First-principles data

## CrRhAs2 in Pmc21
DFT-r2SCAN results
principal EFG component V<sub>zz</sub> at the Cr site: -1.13 ×10²¹ V/m²
EFG asymmetry parameter η at the Cr site: 0.10
modulus of the chromium nuclear quadrupole coupling e²Qq/h: 4.10 MHz
highest Cr NQR frequency: 2.05 MHz
principal EFG component V<sub>zz</sub> at the Rh site: -1.41 ×10²¹ V/m²
EFG asymmetry parameter η at the Rh site: 0.29

## PbZrO3 in Amm2
r²SCAN shifted to the HSE06 gap results
refractive index n (λ → ∞): 2.29
optical permittivity ε<sub>opt</sub>: 5.24
refractive index n (λ = 589 nm): 2.37
optical anisotropy Δn in the long-wavelength limit: 0.045
Δn(589 nm): 0.051
constringence: 23
expt.: PbZrO3 (Pbam): refractive index = 2.2 (at 589 nm, greatest principal value), electronic permittivity = 4.8

## tetragonal Ba<sub>2</sub>Pd<sub>4</sub>Ge<sub>3</sub>Sb in P-4m2, tetragonal
DFT-r2SCAN results
nearest-neighbour Pd–Ge distance: 2.57 Å
nearest-neighbour Pd–Sb distance: 2.69 Å
nearest-neighbour Ba–Pd distance: 3.43 Å

## tetragonal Ca<sub>2</sub>LaBi<sub>5</sub> in I4/mmm, tetragonal
r²SCAN+rVV10 results
ρλ along the worst axis: 23.0 ×10⁻¹⁶ Ω m²

## EuRh2P2 in I4/mmm
DFT-r2SCAN results
volumetric mass density: 8.73 g/cm³

## orthorhombic ErAsTe in Pnma, orthorhombic
DFT-r2SCAN results
5d orbital population per Er atom (occupied states): 2.1
4s orbital population per As atom (occupied states): 1.7
band center ε_4s − E<sub>VBM</sub> of occupied As states: -10.79 eV
4p orbital population per As atom (occupied states): 3.4
band center ε_4p − E<sub>VBM</sub> of occupied As states: -3.17 eV
5s orbital population per Te atom (occupied states): 1.7

## Sr2TiO(AsO4)2 in Cc
DFT-r2SCAN results
mean Bader effective charge Q<sub>B</sub> of Sr: 1.70 e
mean Bader effective charge Q<sub>B</sub> of Ti: 2.36 e
mean Bader effective charge Q<sub>B</sub> of As: 2.82 e
mean Bader effective charge Q<sub>B</sub> of O: -1.27 e

## Pd5Ga3 in Cmmm
DFT-r2SCAN results
calculated band-gap energy: 0.00 eV

## Ba3YBi2O9 in P-3m1
DFT-r2SCAN results
DOS at E<sub>F</sub> with SOC: 0.13 per eV per atom

## rhombohedral MgZr<sub>2</sub>C in R-3m, rhombohedral
DFT-r2SCAN results
ε<sub>1</sub> at 633 nm: -1.7
ε″(633 nm): 19

## CaScIrO6 in P-31c
DFT-HSE06 results
size of the largest magnetic moment inside any iridium atomic sphere: 0.80 Bohr magnetons
size of the largest magnetic moment inside any oxygen atomic sphere: 0.12 Bohr magnetons

## monoclinic Ag<sub>3</sub>Pd<sub>3</sub>IrO<sub>8</sub> in C2/m, monoclinic
DFT-r2SCAN results
largest sphere-integrated spin magnetic moment: 0.52 Bohr magnetons